First-principles data

Calculations on a two-atom system of uncharged La and Hg in free space (lowest electronic state found, relative to the separate atoms) with scalar-relativistic r²SCAN (remark: not checked against measurements) yield an interaction energy (0.4 Å apart) of 9392.3 eV, an interaction energy (0.45 Å apart) of 6585.1 eV, an interaction energy (0.5 Å apart) of 4771.5 eV, an interaction energy (0.6 Å apart) of 2637.0 eV, an interaction energy (0.7 Å apart) of 1520.5 eV and an interaction energy (0.8 Å apart) of 922.8 eV.
Calculations on a two-atom system of uncharged Y and Rh in free space (lowest electronic state found, relative to the separate atoms) with scalar-relativistic MP2 (remark: not checked against measurements; less sure, as one determinant describes the pair poorly) yield an interaction energy (0.6 Å apart) of 1439.2 eV and an interaction energy (1.4 Å apart) of 19.30 eV.
With scalar-relativistic LDA, we obtain for the Cu–Cu pair (neutral atoms, isolated) (lowest electronic state found, relative to the separate atoms) (remark: not checked against measurements) an interaction energy (2 Å apart) of -2.642 eV.
Calculations on a two-atom system of uncharged Li and Ir in free space (lowest electronic state found, relative to the separate atoms) with scalar-relativistic LDA (remark: not checked against measurements) yield an interaction energy (0.4 Å apart) of 713.4 eV, an interaction energy (0.45 Å apart) of 508.9 eV, an interaction energy (0.5 Å apart) of 369.6 eV and an interaction energy (0.6 Å apart) of 204.3 eV.
Calculations on a two-atom system of uncharged Sc and Zr in free space (lowest electronic state found, relative to the separate atoms) with scalar-relativistic ωB97M-V (remark: not checked against measurements) yield an interaction energy (0.25 Å apart) of 8893.6 eV, an interaction energy (0.3 Å apart) of 5877.7 eV, an interaction energy (0.35 Å apart) of 4057.5 eV, an interaction energy (0.4 Å apart) of 2792.8 eV, an interaction energy (0.45 Å apart) of 1991.2 eV and an interaction energy (0.5 Å apart) of 1467.7 eV.
Calculations on a two-atom system of uncharged Rb and Pt in free space (lowest electronic state found, relative to the separate atoms) with scalar-relativistic CCSD(T) (remark: not checked against measurements; lacks spin-orbit coupling, which matters here) yield an interaction energy (1.8 Å apart) of 3.803 eV, an interaction energy (2 Å apart) of 0.072 eV and an interaction energy (2.2 Å apart) of -1.309 eV.
With scalar-relativistic MP2, we obtain for a two-atom system of uncharged He and I in free space (lowest electronic state found, relative to the separate atoms) (remark: not checked against measurements) an interaction energy (2.4 Å apart) of 0.238 eV, an interaction energy (2.6 Å apart) of 0.110 eV, an interaction energy (2.8 Å apart) of 0.045 eV and an interaction energy (3 Å apart) of 0.015 eV.
With scalar-relativistic MP2, we obtain for an isolated pair of neutral V and La atoms (lowest electronic state found, relative to the separate atoms) (remark: not checked against measurements) an interaction energy (2.2 Å apart) of -0.724 eV.
Calculations on a two-atom system of uncharged B and Sn in free space (lowest electronic state found, relative to the separate atoms) with scalar-relativistic Hartree-Fock (remark: not checked against measurements) yield an interaction energy (0.9 Å apart) of 74.80 eV, an interaction energy (1 Å apart) of 49.42 eV, an interaction energy (1.1 Å apart) of 33.32 eV, an interaction energy (1.2 Å apart) of 22.60 eV, an interaction energy (1.3 Å apart) of 15.20 eV and an interaction energy (1.4 Å apart) of 9.922 eV.
Calculations on a two-atom system of uncharged Mo and Cd in free space (lowest electronic state found, relative to the separate atoms) with scalar-relativistic r²SCAN (remark: not checked against measurements) yield an interaction energy (2.4 Å apart) of 0.404 eV, an interaction energy (2.6 Å apart) of -0.147 eV and an interaction energy (2.8 Å apart) of -0.347 eV.
With scalar-relativistic CCSD(T), we obtain for a two-atom system of uncharged Si and Cr in free space (lowest electronic state found, relative to the separate atoms) (remark: not checked against measurements) an interaction energy (1.1 Å apart) of 39.79 eV, an interaction energy (1.2 Å apart) of 25.06 eV, an interaction energy (1.3 Å apart) of 15.78 eV, an interaction energy (1.4 Å apart) of 9.849 eV, an interaction energy (1.5 Å apart) of 5.946 eV and an interaction energy (1.6 Å apart) of 3.327 eV.
With scalar-relativistic r²SCAN, we obtain for a two-atom system of uncharged P and Nb in free space (lowest electronic state found, relative to the separate atoms) (remark: not checked against measurements) an interaction energy (0.2 Å apart) of 11193.1 eV, an interaction energy (0.25 Å apart) of 6853.8 eV, an interaction energy (0.3 Å apart) of 4478.6 eV, an interaction energy (0.35 Å apart) of 3101.2 eV, an interaction energy (0.4 Å apart) of 2237.0 eV and an interaction energy (0.45 Å apart) of 1613.7 eV.
With scalar-relativistic ωB97M-V, we obtain for a two-atom system of uncharged K and Lu in free space (lowest electronic state found, relative to the separate atoms) (remark: not checked against measurements) an interaction energy (2.2 Å apart) of 2.666 eV, an interaction energy (2.4 Å apart) of 1.567 eV, an interaction energy (2.6 Å apart) of 0.948 eV, an interaction energy (2.8 Å apart) of 0.595 eV, an interaction energy (3 Å apart) of 0.362 eV and an interaction energy (3.25 Å apart) of 0.043 eV.
With scalar-relativistic PBE0, we obtain for a two-atom system of uncharged Ar and Os in free space (lowest electronic state found, relative to the separate atoms) (remark: not checked against measurements) an interaction energy (0.3 Å apart) of 7903.6 eV, an interaction energy (0.35 Å apart) of 5290.9 eV, an interaction energy (0.4 Å apart) of 3653.3 eV, an interaction energy (0.45 Å apart) of 2570.9 eV, an interaction energy (0.5 Å apart) of 1849.9 eV and an interaction energy (0.6 Å apart) of 1025.6 eV.
Calculations on a two-atom system of uncharged N and Nb in free space (lowest electronic state found, relative to the separate atoms) with scalar-relativistic r²SCAN (remark: not checked against measurements) yield an interaction energy (0.45 Å apart) of 813.9 eV, an interaction energy (0.5 Å apart) of 604.8 eV, an interaction energy (0.6 Å apart) of 347.6 eV, an interaction energy (0.7 Å apart) of 200.3 eV, an interaction energy (0.8 Å apart) of 112.8 eV and an interaction energy (0.9 Å apart) of 61.91 eV.
With scalar-relativistic r²SCAN, we obtain for an isolated pair of neutral Be and C atoms (lowest electronic state found, relative to the separate atoms) (remark: not checked against measurements) an interaction energy (0.05 Å apart) of 5143.9 eV, an interaction energy (0.07 Å apart) of 3317.6 eV, an interaction energy (0.1 Å apart) of 2023.4 eV, an interaction energy (0.125 Å apart) of 1455.0 eV, an interaction energy (0.15 Å apart) of 1092.2 eV and an interaction energy (0.2 Å apart) of 662.0 eV.
With scalar-relativistic Hartree-Fock, we obtain for a two-atom system of uncharged P and Te in free space (lowest electronic state found, relative to the separate atoms) (remark: not checked against measurements) an interaction energy (0.25 Å apart) of 8263.0 eV, an interaction energy (0.3 Å apart) of 5523.6 eV, an interaction energy (0.35 Å apart) of 3805.4 eV, an interaction energy (0.4 Å apart) of 2678.9 eV, an interaction energy (0.45 Å apart) of 1942.9 eV and an interaction energy (0.5 Å apart) of 1451.2 eV.
With scalar-relativistic PBE0, we obtain for an isolated pair of neutral Si and Ge atoms (lowest electronic state found, relative to the separate atoms) (remark: not checked against measurements) an interaction energy (1.1 Å apart) of 43.94 eV, an interaction energy (1.2 Å apart) of 28.72 eV, an interaction energy (1.3 Å apart) of 18.36 eV, an interaction energy (1.4 Å apart) of 11.20 eV, an interaction energy (1.5 Å apart) of 6.262 eV and an interaction energy (1.6 Å apart) of 2.926 eV.
Calculations on a two-atom system of uncharged P and Kr in free space (lowest electronic state found, relative to the separate atoms) with scalar-relativistic Hartree-Fock (remark: not checked against measurements) yield an interaction energy (0.5 Å apart) of 1113.4 eV, an interaction energy (0.6 Å apart) of 625.3 eV, an interaction energy (0.7 Å apart) of 379.1 eV, an interaction energy (0.8 Å apart) of 247.1 eV, an interaction energy (0.9 Å apart) of 168.9 eV and an interaction energy (1 Å apart) of 116.9 eV.
With scalar-relativistic ωB97M-V, we obtain for an isolated pair of neutral Li and I atoms (lowest electronic state found, relative to the separate atoms) (remark: not checked against measurements) an interaction energy (0.35 Å apart) of 929.5 eV, an interaction energy (0.4 Å apart) of 671.7 eV, an interaction energy (0.45 Å apart) of 502.5 eV, an interaction energy (0.5 Å apart) of 384.0 eV, an interaction energy (0.6 Å apart) of 230.1 eV and an interaction energy (0.7 Å apart) of 140.6 eV.
Calculations on a two-atom system of uncharged Be and B in free space (lowest electronic state found, relative to the separate atoms) with scalar-relativistic r²SCAN (remark: not checked against measurements) yield an interaction energy (0.05 Å apart) of 4340.3 eV, an interaction energy (0.07 Å apart) of 2807.8 eV, an interaction energy (0.1 Å apart) of 1721.0 eV, an interaction energy (0.125 Å apart) of 1245.1 eV, an interaction energy (0.15 Å apart) of 942.6 eV and an interaction energy (0.2 Å apart) of 584.1 eV.
Calculations on an isolated pair of neutral Ir atoms (lowest electronic state found, relative to the separate atoms) with scalar-relativistic r²SCAN (remark: not checked against measurements; lacks spin-orbit coupling, which matters here) yield an interaction energy (1.8 Å apart) of 0.442 eV, an interaction energy (2 Å apart) of -3.429 eV and an interaction energy (2.2 Å apart) of -4.129 eV.
Calculations on a two-atom system of uncharged Fe and La in free space (lowest electronic state found, relative to the separate atoms) with scalar-relativistic PBE0 (remark: not checked against measurements) yield an interaction energy (1.3 Å apart) of 26.18 eV, an interaction energy (1.4 Å apart) of 14.18 eV, an interaction energy (1.5 Å apart) of 6.882 eV, an interaction energy (1.6 Å apart) of 2.624 eV, an interaction energy (1.8 Å apart) of -0.703 eV and an interaction energy (2 Å apart) of -1.752 eV.
With scalar-relativistic LDA, we obtain for a two-atom system of uncharged Na and Os in free space (lowest electronic state found, relative to the separate atoms) (remark: not checked against measurements) an interaction energy (0.6 Å apart) of 662.5 eV, an interaction energy (0.7 Å apart) of 382.8 eV and an interaction energy (0.8 Å apart) of 234.2 eV.